DFT results

β-Si<sub>3</sub>N<sub>4</sub> (#176), magnesium-on-silicon substitution next to a nitrogen vacancy, N site type: 3 × Si at mean 1.74 Å, spin polarization 1 μB at q = -2 and 0 μB at q = -3; HSE06 (remark: the pair isn't bound at some charges; such values missed their lab check); energy released on relaxing charge state -2 from the equilibrium geometry of charge state -3 to its own 0.81 eV; Huang–Rhys factor S for relaxation in charge state -2 from the geometry of charge state -3 14; accepting-mode phonon energy ħΩ for charge state -2, along the -2/-3 configuration coordinate 50 meV; energy released on relaxing charge state -3 from the equilibrium geometry of charge state -2 to its own 0.80 eV; Huang–Rhys factor S for relaxation in charge state -3 from the geometry of charge state -2 13; accepting-mode phonon energy ħΩ for charge state -3, along the -2/-3 configuration coordinate 52 meV
4H-SiC (P63mc), Os on Si's site, on the quasi-cubic site of Si, net spin 1 μB at charge +1 and 0 μB at charge 0, in a metastable form at charge 0; DD-r2SCAN (remark: such values missed their lab check); energy released on relaxing charge state +1 from the equilibrium geometry of charge state 0 to its own 0.25 eV; Huang–Rhys factor S for relaxation in charge state +1 from the geometry of charge state 0 3.1; accepting-mode phonon energy ħΩ for charge state +1, along the +1/0 configuration coordinate 68 meV; energy released on relaxing charge state 0 from the equilibrium geometry of charge state +1 to its own 0.25 eV; Huang–Rhys factor S for relaxation in charge state 0 from the geometry of charge state +1 3.0; accepting-mode phonon energy ħΩ for charge state 0, along the +1/0 configuration coordinate 68 meV
InGaZnO<sub>4</sub> (#10), cobalt-on-gallium substitution, cation-ordered structure, total magnetic moment 3 μB for q = +1 and 4 μB for q = 0; HSE06 (remark: the spin is unsure; from an extrapolated curve; such values missed their lab check); energy released on relaxing charge state +1 from the equilibrium geometry of charge state 0 to its own 0.82 eV; Huang–Rhys factor S for relaxation in charge state +1 from the geometry of charge state 0 17
monoclinic HfO<sub>2</sub>, phosphorus-on-oxygen substitution, O site type: 3 × Hf at mean 2.08 Å, spin polarization 1 μB at q = 0 and 0 μB at q = -1; HISS (remark: one charge is never the lowest (negative U); such values missed their lab check); energy released on relaxing charge state 0 from the equilibrium geometry of charge state -1 to its own 0.99 eV; Huang–Rhys factor S for relaxation in charge state 0 from the geometry of charge state -1 24; accepting-mode phonon energy ħΩ for charge state 0, along the 0/-1 configuration coordinate 34 meV; energy released on relaxing charge state -1 from the equilibrium geometry of charge state 0 to its own 1.03 eV; Huang–Rhys factor S for relaxation in charge state -1 from the geometry of charge state 0 24; accepting-mode phonon energy ħΩ for charge state -1, along the 0/-1 configuration coordinate 37 meV
α-Al<sub>2</sub>O<sub>3</sub>, gallium-on-aluminum substitution, total spin moment of 0 μB in the 0 charge state and 1 μB in the -1 charge state; DD-r2SCAN (remark: one charge is never the lowest (negative U); from an extrapolated curve; such values missed their lab check); energy released on relaxing charge state -1 from the equilibrium geometry of charge state 0 to its own 2.03 eV; Huang–Rhys factor S for relaxation in charge state -1 from the geometry of charge state 0 37
Si-I, vacancy, total spin moment of 0 μB in the +2 charge state and 1 μB in the +1 charge state; HSE06 (remark: may be wrong, to judge by measurements; such values missed their lab check); energy released on relaxing charge state +2 from the equilibrium geometry of charge state +1 to its own 0.13 eV; Huang–Rhys factor S for relaxation in charge state +2 from the geometry of charge state +1 7.3; accepting-mode phonon energy ħΩ for charge state +2, along the +2/+1 configuration coordinate 17 meV; energy released on relaxing charge state +1 from the equilibrium geometry of charge state +2 to its own 0.12 eV; Huang–Rhys factor S for relaxation in charge state +1 from the geometry of charge state +2 7.2; accepting-mode phonon energy ħΩ for charge state +1, along the +2/+1 configuration coordinate 16 meV
alpha-quartz SiO<sub>2</sub> (#154), arsenic-on-silicon substitution, total spin moment of 1 μB in the 0 charge state and 0 μB in the -1 charge state; HSE06 (remark: one charge is never the lowest (negative U); such values missed their lab check); energy released on relaxing charge state 0 from the equilibrium geometry of charge state -1 to its own 1.57 eV; Huang–Rhys factor S for relaxation in charge state 0 from the geometry of charge state -1 41; accepting-mode phonon energy ħΩ for charge state 0, along the 0/-1 configuration coordinate 32 meV; energy released on relaxing charge state -1 from the equilibrium geometry of charge state 0 to its own 1.83 eV; Huang–Rhys factor S for relaxation in charge state -1 from the geometry of charge state 0 44; accepting-mode phonon energy ħΩ for charge state -1, along the 0/-1 configuration coordinate 36 meV
bixbyite In<sub>2</sub>O<sub>3</sub> (#206), aluminum-on-indium substitution, In site with O coordination number 6 and average bond distance 2.19 Å, supercell moment 1 μB for charge +1, 0 μB for charge 0, metastable atomic arrangement for charge 0; r2SCAN (remark: from an extrapolated curve; such values missed their lab check); energy released on relaxing charge state +1 from the equilibrium geometry of charge state 0 to its own 0.58 eV; Huang–Rhys factor S for relaxation in charge state +1 from the geometry of charge state 0 16